beta-silicon nitride, Os-on-Si substitution (Os<sub>Si</sub>), in its lowest form at each charge by HSE06 (remark: the supercell may bias an open shell's anisotropy; not checked against measurements) -> defect level E(+1/0) − E<sub>v</sub>, hydrostatic strain with ΔV/V₀ = -1.5% 1.518 eV, defect level E(+1/0) − E<sub>v</sub>, hydrostatic strain with ΔV/V₀ = +1.5% 1.515 eV, thermodynamic transition level ε(+1/0) relative to the valence band maximum under -2% biaxial strain in the (001) plane 1.512 eV, thermodynamic transition level ε(+1/0) relative to the valence band maximum under +2% biaxial strain in the (001) plane 1.583 eV, (+1/0) charge transition level above the VBM at -1% strain under uniaxial stress along [100], most favorable defect orientation 1.519 eV, (+1/0) charge transition level above the VBM at +1% strain under uniaxial stress along [100], most favorable defect orientation 1.491 eV